First-principles data

formula, symmetry, functional, elastic Debye temperature θD [K]
IrCuAl2, "P4/mmm, no. 123", DFT-PBEsol, 409.5
GaBP2, P-4m2, AM05, 621.6
Al3NAs2, "I-4m2, no. 119", PW91, 451.9
Ga3P2As, "P3m1, no. 156", r²SCAN+rVV10, 412.7